gadolinium bismuth oxide Gd3Bi5O12 [I-43m, #217]
functional: r2SCAN meta-GGA
average Bader charge of Gd: 2.22 e
average Bader charge of Bi: 1.78 e
average Bader charge of O: -1.29 e

intermetallic HfTi3Rh6 [P2_1/m, #11]
functional: r2SCAN meta-GGA
average Bader charge of Hf: 1.70 e
average Bader charge of Ti: 1.50 e
average Bader charge of Rh: -1.03 e

tantalum selenide Ta2Se3 [C2/m, #12]
functional: r2SCAN meta-GGA
average Bader charge of Ta: 1.37 e
average Bader charge of Se: -0.92 e

Sr2Ag7In12 [P-6]
functional: r2SCAN meta-GGA
average Bader charge of Sr: 1.41 e
average Bader charge of Ag: -0.62 e
average Bader charge of In: 0.12 e

Sr5Bi3 [P63/mcm]
functional: r2SCAN+rVV10
average Bader charge of Sr: 1.29 e
average Bader charge of Bi: -2.06 e

rubidium sodium aluminum oxide Rb2NaAlO3 [C2/m, #12]
functional: r2SCAN meta-GGA
average Bader charge of Rb: 0.81 e
average Bader charge of Na: 0.87 e
average Bader charge of Al: 2.52 e
average Bader charge of O: -1.67 e

intermetallic NbV5Mo2 [I4/mmm, #139]
functional: r2SCAN meta-GGA
average Bader charge of Nb: -0.05 e
average Bader charge of V: 0.37 e
average Bader charge of Mo: -0.90 e

gold scandium oxide AuSc6O12 [R-3, #148]
functional: r2SCAN meta-GGA
average Bader charge of Au: 1.75 e
average Bader charge of Sc: 2.12 e
average Bader charge of O: -1.20 e

strontium copper zinc antimonide Sr2Cu3ZnSb4 [P-4m2, #115]
functional: r2SCAN meta-GGA
average Bader charge of Sr: 1.43 e
average Bader charge of Cu: -0.13 e
average Bader charge of Zn: 0.24 e
average Bader charge of Sb: -0.68 e

intermetallic Ca2ZnAl7 [P-4m2, #115]
functional: r2SCAN meta-GGA
average Bader charge of Ca: 1.37 e
average Bader charge of Zn: -0.82 e
average Bader charge of Al: -0.27 e

C20H24Cl4N6Zn2 [P-1, #2]
functional: r2SCAN+rVV10
average Bader charge of N: -1.34 e
average Bader charge of H: 0.09 e
average Bader charge of Zn: 1.18 e
average Bader charge of C: 0.31 e
average Bader charge of Cl: -0.68 e

lanthanum palladium oxide La2PdO5 [I4/m, #87]
functional: r2SCAN meta-GGA
average Bader charge of La: 2.19 e
average Bader charge of Pd: 1.20 e
average Bader charge of O: -1.11 e

Ru5Rh4 [I4/mmm]
functional: r2SCAN meta-GGA
average Bader charge of Ru: 0.12 e
average Bader charge of Rh: -0.15 e

Sr2Pd2Sn3 [C2/m]
functional: r2SCAN meta-GGA
average Bader charge of Sr: 1.34 e
average Bader charge of Pd: -0.95 e
average Bader charge of Sn: -0.26 e

magnesium palladium gallium silicide Mg3PdGa3Si2 [P-62m, #189]
functional: r2SCAN meta-GGA
average Bader charge of Mg: 1.62 e
average Bader charge of Pd: -1.51 e
average Bader charge of Ga: -0.04 e
average Bader charge of Si: -1.61 e

C16H19BrO2S [P-1, #2]
functional: r2SCAN+rVV10
average Bader charge of C: 0.04 e
average Bader charge of H: 0.03 e
average Bader charge of O: -1.24 e
average Bader charge of S: 1.35 e
average Bader charge of Br: -0.10 e

calcium aluminum silicide Ca2AlSi2 [Immm, #71]
functional: r2SCAN meta-GGA
average Bader charge of Ca: 1.32 e
average Bader charge of Al: 0.84 e
average Bader charge of Si: -1.74 e

intermetallic SrIn7 [Fm-3m, #225]
functional: r2SCAN meta-GGA
average Bader charge of Sr: 1.23 e
average Bader charge of In: -0.18 e

Mn2Fe3W(PO4)6 [R3, #146]
functional: r2SCAN+U
average Bader charge of Mn: 1.64 e
average Bader charge of Fe: 2.07 e
average Bader charge of W: 3.00 e
average Bader charge of P: 3.90 e
average Bader charge of O: -1.50 e

palladium sulfide PdS2 [C2/m, #12]
functional: r2SCAN+rVV10
average Bader charge of Pd: 0.40 e
average Bader charge of S: -0.20 e

niobium nickel arsenide NbNi7As2 [I4/mmm, #139]
functional: r2SCAN meta-GGA
average Bader charge of Nb: 1.27 e
average Bader charge of Ni: -0.10 e
average Bader charge of As: -0.29 e

ScP2S6 [R3, #146]
functional: r2SCAN+rVV10
average Bader charge of Sc: 1.87 e
average Bader charge of P: 1.43 e
average Bader charge of S: -0.79 e

K2ThCl8 [C2/m]
functional: r2SCAN+rVV10
average Bader charge of K: 0.88 e
average Bader charge of Th: 2.63 e
average Bader charge of Cl: -0.55 e

YbAl2Si2O8 [P-3c1]
functional: r2SCAN meta-GGA
average Bader charge of Yb: 1.70 e
average Bader charge of Al: 2.58 e
average Bader charge of Si: 3.33 e
average Bader charge of O: -1.69 e